First-principles data

1. Hg₂PCl in P3m1, trigonal, lattice parameters set to Cd₂PCl values: PBEsol (remark: doubtful) mean Fermi velocity 3.997 10⁵ m/s
2. ThZn₂ in P6/mmm, hexagonal, lattice parameters set to ThNi₂ values: rVV10 (remark: doubtful) mean Fermi velocity 3.434 10⁵ m/s
3. LaIn₂Sn in P4/mmm, tetragonal: PBE (remark: doubtful) mean Fermi velocity 5.556 10⁵ m/s
4. MoAg in Pm-3m: PBE (remark: doubtful) mean Fermi velocity 4.106 10⁵ m/s
5. LuIn₃ in Pm-3m, cubic, (001) in-plane biaxial strain of -3.6%: rev-vdW-DF2 (remark: doubtful) mean Fermi velocity 6.816 10⁵ m/s
6. WRe2 in Fmmm: r²SCAN (remark: doubtful) mean Fermi velocity 6.843 10⁵ m/s
7. AuTlSeTe in P3m1, at 2 GPa: SCAN mean Fermi velocity 2.767 10⁵ m/s
8. rocksalt CdSe: PBE mean Fermi velocity 4.251 10⁵ m/s
9. AlB2-type HoB₂, (0001) in-plane biaxial strain of +2%: WC mean Fermi velocity 0.487 10⁵ m/s, largest spin moment on one atom 3.782 μB
10. NiAs-type MoN in P63/mmc: PBEsol (remark: doubtful) mean Fermi velocity 3.680 10⁵ m/s
11. VNbCB in R3m, rhombohedral, lattice parameters set to VNbCN values: PBE mean Fermi velocity 3.818 10⁵ m/s
12. VC₂ in P6/mmm, hexagonal, lattice parameters set to VB₂ values: PBE (remark: doubtful) mean Fermi velocity 5.219 10⁵ m/s
13. dhcp Al: PBEsol (remark: doubtful) mean Fermi velocity 12.66 10⁵ m/s
14. 1T-PtSe2 in P-3m1: r²SCAN+rVV10 (remark: doubtful) mean Fermi velocity 4.102 10⁵ m/s
15. CuW₃ in Fm-3m, cubic: RPBE (remark: doubtful) mean Fermi velocity 2.404 10⁵ m/s
16. FeSi in Pm-3m: r²SCAN mean Fermi velocity 1.925 10⁵ m/s, energy relative to the P213 structure 3.28 meV/atom
17. SiPb in P63/mmc: LDA (VWN) (remark: doubtful) mean Fermi velocity 8.604 10⁵ m/s
18. hcp Pt in P63/mmc: r²SCAN mean Fermi velocity 3.972 10⁵ m/s
19. PtP₂ in P-3m1, trigonal: LDA (remark: doubtful) mean Fermi velocity 9.143 10⁵ m/s
20. NbRu in P4/mmm, at 10 GPa: PBE mean Fermi velocity 4.854 10⁵ m/s
21. MnFeCo₂ in P2/m, monoclinic, uniaxial strain ∥ [100]: +3%, transverse dimensions constant: PBE mean Fermi velocity 2.780 10⁵ m/s, spin polarisation near the Fermi level -11.93 %, largest spin moment on one atom 2.784 μB, energy relative to the unstrained cell 8.677 meV/atom, uniaxial stress, positive in tension 7.541 GPa
22. NiZnS₂ in C2/m, monoclinic: PBEsol mean Fermi velocity 3.050 10⁵ m/s
23. hcp Ir in P63/mmc: r²SCAN (remark: doubtful) mean Fermi velocity 5.389 10⁵ m/s
24. InS in P6₃/mmc, hexagonal: r²SCAN (remark: doubtful) mean Fermi velocity 7.395 10⁵ m/s